crystal  symmetry  system  theory  remark  result
Sc4CdCu2Zn  R-3m  -  PBEsol  -  DOS within ~0.2 eV of E_F 0.883 states/eV per atom; Hill shear modulus 38.44 GPa; modulus of elasticity (Hill average) 100.6 GPa; stiffness matrix element C11 149.9 GPa; stiffness matrix element C12 62.95 GPa; stiffness matrix element C13 50.92 GPa
V₂Rh₃  No. 139  -  PBEsol  -  DOS within ~0.2 eV of E_F 1.218 states/eV per atom
ZnSiSbAs  No. 24  -  HSE06  -  ΔE_f -0.13 eV per atom
CTe₂  No. 92  under 2 GPa  HSE06  -  calculated smallest valence-to-conduction band gap at the same k-point 0.954 eV
InAlPSb  P3m1  on the lattice of InGaPSb  r2SCAN  -  bulk modulus K 63 GPa
HfMoS₃Te  No. 156  at the lattice parameters of HfZrS₃Te  r2SCAN+rVV10  doubtful: the average over energy may be far from the value at the Fermi level itself, and can even change the other way  DOS within ~0.2 eV of E_F 0.568 states/eV per atom
LiYbCd  No. 187  ε_[11-20] = -1.5%, uniaxial  SevenNet-l3i5 (machine-learned potential)  -  strain energy 0.711 meV per atom; uniaxial stress σ (positive in tension) -0.570 GPa
C26H10F4S4  P21/c  at 1.5 GPa  rev-vdW-DF2  -  calculated band gap 1.79 eV
WAu₄  No. 87  ε_[100] = +2%, uniaxial  EAM (force field)  -  average volume per atom 17.4 Å³/atom
TaV₂Cr₄Mo  No. 47  -  r2SCAN  -  average volume per atom 13.1 Å³/atom
Sr2CaGa2As4  C2/m  -  HSE06  -  calculated smallest valence-to-conduction band gap at the same k-point 0.454 eV
Nb₄Al  No. 69  uniaxial strain ∥ [001]: +1.5%, transverse dimensions constant  SCAN+rVV10  -  DOS within ~0.2 eV of E_F 0.933 states/eV per atom
MoRh₆Sn  No. 123  ε_biax = -1% in the (001) plane  SevenNet-0 (machine-learned potential)  -  average volume per atom 15.0 Å³/atom
C₅₂H₄₆O₄  No. 2  under 4 GPa  M06-2X  -  calculated band gap 4.69 eV
LaVO₃  No. 74  -  PBEsol+SOC  -  net magnetization 0.00 Bohr magnetons per atom
InYSe₂  No. 66  -  r2SCAN  -  lattice constant a 3.627 Å; cell parameter along the b axis 15.87 Å; unit cell dimension c 7.302 Å; ρ 5.715 g/cm³; nearest-neighbor distance averaged over all atoms 3.052 Å